Simulation summary

When the (11-23) surface of lanthanum rhodium germanide (La2Rh3Ge) (#166) is calculated with r²SCAN, the WF is 3.1 eV.
When the (0001) surface of titanium nitride (Ti3N2) (#164) is calculated with r²SCAN (remark: on (0001), next to Ti), the activation barrier Ea for NH3(ads) dissociation calculated with the r2SCAN functional is 0.28 eV, the DFT-r2SCAN transition-state energy for bond cleavage in NH3 is -0.579 eV and the final-state energy for NH3 dissociation onto adjacent sites (r2SCAN) is -3.02 eV.
We ran HSE06 on SrZn2P2 (P-3m1) and found that its ΔHf is -0.8 eV atom⁻¹.
We ran r2SCAN+rVV10 on Hg16Zn8OSe24 (#1) (spin-restricted) and found that its mass density is 7.32 g/cm3 and its energy of cohesion is 2.31 eV atom⁻¹.
When the (110) surface of palladium selenide (PdSe) (#84) is calculated with r²SCAN, the WF is 5.5 eV.
When NaCu15P16N32 (#82) is calculated with r2SCANh, the ΔHf is -0.3 eV atom⁻¹.
We ran r²SCAN on the (010) surface of Fe-Be compound Fe5Be (#65) (remark: on the Fe side of (010), next to Fe) and found that its activation barrier Ea for N2(ads) dissociation calculated with the r2SCAN functional is 1.52 eV, its r2SCAN activation energy for N2 dissociation from the gas phase is 0.54 eV, its final-state energy for N2 dissociation onto adjacent sites (r2SCAN) is -1.01 eV and its DFT-r2SCAN transition-state energy for bond cleavage in N2 is 0.544 eV.
We ran r2SCAN+rVV10 on the (120) surface of Ca-Cu-Ag compound Ca3CuAg (#26) and found that its WF is 3.1 eV.
When lanthanum bismuth oxide (La4Bi2O) (#139) is calculated with r2SCAN+rVV10, the crystal elongation from the Wulff construction is 1, the flatness of the equilibrium crystal habit is 1.37, the mean surface energy of the equilibrium morphology is 0.725 J m-2 and the ΔEf (5 nm particle) is -1.430 eV atom⁻¹.
We ran the study of doping limits (r2SCAN, against HSE06's band edges) on PrSbO4 (P21/c) and found that its depth of the n-type pinning level below the bottom of the conduction band is -0.31 eV.
When the dilute limit of Ni doping in hafnium zirconium nitride (Hf5ZrN6) (#12) is calculated with r²SCAN, the nickel heat of solution is 0.73 eV, the solution energy of Ni referenced to its chemical potential at saturation is 0.86 eV and the relaxation volume of the Ni solute is -0.8 Å³.
We ran HSE06 on Cd2GeP4 (#62) and found that its computed bandgap energy is 1.3 eV.
We ran r²SCAN on the (010) surface of Sr-Ir compound SrIr (#63) and found that its WF is 2.4 eV.
When bismuth copper sulfide (Bi5Cu4S10) (#12) is calculated with r²SCAN, the bulk modulus B is 49 GPa.
When the (221) surface of Li-Pd compound LiPd3 (#221) is calculated with r²SCAN, the surface energy σ is 1.5 J m-2.
When samarium hafnium oxide (Sm2Hf2O7) (#227) is calculated with r²SCAN, the cell volume per atom is 13 Å^3/atom.
When iron cobalt gallium silicide (Fe4Co8GaSi3) (#166) is calculated with r²SCAN, the ΔHf is -0.4 eV atom⁻¹.
When PbBi8Ge7Se20 (#156) is calculated with r2SCAN+rVV10, the mass density is 6.92 g/cm3, the decomposition energy (negative if stable) is 41 meV/atom and the energy of cohesion is 3.28 eV atom⁻¹.
When cadmium tin oxide (Cd2Sn3O8) (#12) is calculated with evGW0, the computed bandgap energy is 3.5 eV.
We ran r2SCAN+rVV10 on ordered Rb2Se0.5S0.5 (#123) and found that its ΔHf is -1.2 eV atom⁻¹.
When ordered Mg0.75Zn0.25S (#156) is calculated with r²SCAN, the modulus of elasticity in shear is 23 GPa and the E is 62 GPa.
We ran r²SCAN on the (110) surface of C15 HfW2 (Fd-3m) and found that its surface energy σ is 3.4 J m-2.
When ordered GeSe0.2S0.8(010) surface (#14) is calculated with the study of adsorption in HSE06+D4 (starting from r2SCAN+rVV10's structures), the adsorption energy ΔE_O calculated with HSE06+D4 is 1.27 eV, the adsorption energy ΔE_S calculated with HSE06+D4 is 0.37 eV and the HSE06-D4 adsorption energy of O relative to that of S is 0.897 eV.
We ran RPBE on the (105) surface of Ni-Pt compound Ni2Pt3 (#139) (slab: large) and found that its adsorption energy of atomic hydrogen at the GGA-RPBE level is -0.37 eV, its adsorption energy of atomic sulfur at the GGA-RPBE level is -1.447 eV and its RPBE adsorption energy of H relative to that of S is 1.07 eV.